Simulation summary

We ran r2SCAN+rVV10 on tetragonal FeTe (P4/nmm) and found that its N(E) within ~0.2 eV of EF is 0.572 states/eV per atom, its mean Fermi velocity ⟨vF⟩ is 3.995 10⁵ m/s, its spin polarization near the Fermi level is 25.21 % and its largest atomic spin magnetic moment is 2.585 μ_B. Experiment gives it an ordered moment of 2 μB (for Fe, approximate value, slight excess Fe, neutron diffraction).
When the (010) surface of Pt2AuAg (C2/m) (8.4 Å film) is calculated with WC, the N(E) within ~0.2 eV of EF is 0.788 states/eV per atom.
We ran WC on the (110) surface of IrCoAl2 (Fm-3m) (8.3 Å film) and found that its N(E) within ~0.2 eV of EF is 0.620 states/eV per atom.
We ran PBEsol on trigonal Ge3Sn (P3m1, no. 156) and found that its N(E) within ~0.2 eV of EF is 0.098 states/eV per atom.